Computed values

With r²SCAN, we obtain for an O atom (bonded to 2 In and 2 Zn; 3.47 Å from the defect) at an O vacancy holding one H (charge -1; as H on metal; the missing O was bonded to 1 In and 3 Zn; nearest metals In at 1.4 Å, Zn at 2.2 Å, Zn at 2.4 Å, Zn at 3.0 Å and In at 3.2 Å) in am-InGaZnO₄ (remark: not checked against measurements; a learned potential made the glass; metals trap two of the electrons, and in HSE06 such forms are almost never as stable as charge +1; includes a lasting rearrangement of the glass; without the cell's charged background, about 0.2 eV higher per unit of positive charge; with the core hole its sign may differ) an initial-state O 1s binding energy relative to the average for oxygen in the defect-free film of -0.19 eV and an initial-state O 1s core-level binding energy shift relative to the same atom in the defect-free structure of -0.41 eV.
With r²SCAN, we obtain for an O atom (bonded to 2 Ga and 1 Zn; 3.07 Å from the defect) at interstitial H (charge -1; as a hydroxyl; nearest metals Zn at 2.2 Å, Zn at 2.4 Å, Zn at 2.4 Å, Ga at 2.6 Å and In at 2.9 Å) in amorphous oxide with a metal composition of In:Ga:Zn = 1:1:4 (remark: not checked against measurements; a learned potential made the glass; it may ionize in a larger cell; metals trap two of the electrons, and in HSE06 such forms are almost never as stable as charge +1; without the cell's charged background, about 0.2 eV higher per unit of positive charge; with the core hole its sign may differ) an initial-state O 1s binding energy relative to the average for oxygen in the defect-free film of -0.05 eV and an initial-state O 1s core-level binding energy shift relative to the same atom in the defect-free structure of -0.15 eV.